SevenNet-l3i5 (machine-learned potential) predicts that ZnIrH6 in R-3 (remark: doubtful: it relaxed to a cell whose proportions differ from the given one's by over 8%; without LO-TO splitting) has an ω_max(Γ) of 1887 1/cm.

PBEsol gives ScCoC2 in Amm2 (remark: without LO-TO splitting) an ω_max(Γ) of 1362 1/cm.

SevenNet-0 (machine-learned potential) gives Fe8Mn3Pt2Ni3 in Amm2 (remark: doubtful: it relaxed to a cell whose proportions differ from the given one's by over 8%; without LO-TO splitting) an ω_max(Γ) of 301 1/cm.

r²SCAN+D3(BJ) gives C38H40Cl6N6O2S2 in P-1 (remark: doubtful: the cell isn't fully relaxed; without LO-TO splitting) an ω_max(Γ) of 3195 1/cm.

MACE-MPA-0+D3(BJ) (machine-learned potential) predicts that Sn4TeS7 in P3m1 (remark: without LO-TO splitting) has an ω_max(Γ) of 310 1/cm.

PET-OMat-S (machine-learned potential) predicts that Pt4Rh2NiAl7 in C2/m (remark: without LO-TO splitting) has an ω_max(Γ) of 343 1/cm.

PET-OMAD-S (machine-learned potential) predicts that B5PBi2Sb2 in I-4m2 (remark: without LO-TO splitting) has an ω_max(Γ) of 648 1/cm.

r²SCAN+D3(BJ) gives C6H10N2O4 in Ibam (at 3 GPa) (remark: without LO-TO splitting) an ω_max(Γ) of 3251 1/cm.

PBEsol gives Sc3TiO in Pm-3m (remark: not the ground state; without LO-TO splitting) an ω_max(Γ) of 405 1/cm.

EAM (force field) gives Fe3Co3Pd4 in P3m1 (remark: without LO-TO splitting) an ω_max(Γ) of 300 1/cm.

GFN1-xTB (tight binding) gives In5PAs4 in Imm2 (remark: without LO-TO splitting) an ω_max(Γ) of 331 1/cm.

PBEsol gives Os4Pd5 in I4/mmm (remark: without LO-TO splitting) an ω_max(Γ) of 234 1/cm.

PBEsol gives KVN2 in Fd-3m (remark: without LO-TO splitting) an ω_max(Γ) of 1089 1/cm.

PET-OMAD-S+D3(BJ) (machine-learned potential) gives Rb4CdAs2 in R-3m (remark: without LO-TO splitting) an ω_max(Γ) of 268 1/cm.

HSE06 predicts that Y3Tl in Pm-3m (-1.5% biaxial strain in the (111) plane) (remark: without LO-TO splitting) has an ω_max(Γ) of 176 1/cm.

Stillinger-Weber (force field) gives Hg6S2SeTe3 in P3m1 (remark: without LO-TO splitting) an ω_max(Γ) of 325 1/cm.